DFT (PBEsol) gives LiCaAl (space group Pnma, #62) a density of 1.83 g/cm³ and a states at Fermi level of 0.34 per eV per atom.

r2SCAN+rVV10 predicts that Hg(OH)F (mercury hydroxyfluoride) (space group R3m, #160) has a density of 7.31 g/cm³, an energy above competing phases of 67 meV/atom and a cohesive energy of 2.80 eV/atom.

r2SCAN+rVV10 predicts that NbSeS2 (space group P-1) has a density of 4.77 g/cm³, an energy above competing phases of 74 meV/atom and a cohesive energy of 4.75 eV/atom.

DFT (r2SCAN) predicts that RbAg2HS2 (space group I4mm) has a density of 4.75 g/cm³.

DFT (r2SCAN) predicts that BaPr2Zn4S8 (space group P2/m, #10) has a density of 4.09 g/cm³.

DFT (r2SCAN) gives AcTeBr (space group P4/nmm, #129) a density of 7.17 g/cm³, an energy above competing phases of 18 meV/atom and a cohesive energy of 4.51 eV/atom.

r2SCAN+rVV10 gives K2ZrH6 (space group P-62m, #189) a density of 2.56 g/cm³, an energy above competing phases of -89 meV/atom and a cohesive energy of 2.87 eV/atom.

DFT (LDA) gives Nb6PdAu (space group Pm-3, #200) a density of 10.66 g/cm³ and a states at Fermi level of 1.40 per eV per atom.

DFT (r2SCAN) predicts that ScZn2Ga3 (space group P4mm, #99) has a density of 6.57 g/cm³, an energy above competing phases of 38 meV/atom, a cohesive energy of 2.89 eV/atom and a states at Fermi level of 0.24 per eV per atom.

r2SCAN+rVV10 gives SnTa2Se4 (space group R-3m) a density of 8.29 g/cm³, an energy above competing phases of 7 meV/atom, a cohesive energy of 5.22 eV/atom and a states at Fermi level of 0.58 per eV per atom.

DFT (r2SCAN) predicts that RbSeO2F (space group Cmc21) has a density of 3.89 g/cm³, an energy above competing phases of 6 meV/atom and a cohesive energy of 3.62 eV/atom.

DFT (r2SCAN) predicts that BaMnGe (space group P4/nmm) has a density of 5.45 g/cm³, an energy above competing phases of -52 meV/atom, a cohesive energy of 3.59 eV/atom and a states at Fermi level of 0.10 per eV per atom.